## V_O+NH defect near the interface of orthorhombic-phase HfO2(100) on amorphous SiO2, located 0.7 Å inside the orthorhombic HfO2 layer from interface 1
DFT-r2SCAN results
remark: one site in one model; one charge is only metastable; the passivant doesn't stay bonded at the defect; includes a wider rearrangement of the stack; its depth differs with its charge; the same calculation in HSE06 missed its lab check
transition level above valence band of orthorhombic HfO2 (+6/+5): -0.31 eV